First-principles data

Na4BaAs2 in R-3m, +3% biaxial strain in the (10-10) plane, other dimensions held
functional: PBEsol+D3
computed bandgap: 0.31 eV